Simulation summary

Al3CuMn2 [P4/mmm] by r²SCAN -> net magnetic moment μ 0.0 μ_B/atom
Bi3Ca8CoN3 [P4/mmm] by r²SCAN+rVV10 (remark: the magnetic order is undecided) -> net magnetic moment μ 0.0 μ_B/atom
CuO4Rh2 [I41/amd] by HSE -> net magnetic moment μ 0.0 μ_B/atom
α-CuNb2O6 by r²SCAN -> net magnetic moment μ 0.0 μ_B/atom
NiPd5Sr3 [P-3m1] by r²SCAN -> net magnetic moment μ 0.0 μ_B/atom
C3Co2La3 [Cm] by r²SCAN -> net magnetic moment μ 0.0 μ_B/atom
CaO3Tc [R-3c] by r²SCAN -> net magnetic moment μ 0.0 μ_B/atom
Mn2S5SiZn [P21] by r²SCAN+rVV10 -> net magnetic moment μ 0.0 μ_B/atom
AsS3Sb [Pnma] by HSE06+D3 -> net magnetic moment μ 0.0 μ_B/atom
MnS [R-3m] by r²SCAN+rVV10 -> net magnetic moment μ 0.0 μ_B/atom
Ag2GeIn [F-43m] by r²SCAN -> net magnetic moment μ 0.0 μ_B/atom
MnNiO2 [P3m1] by r²SCAN -> net magnetic moment μ 0.0 μ_B/atom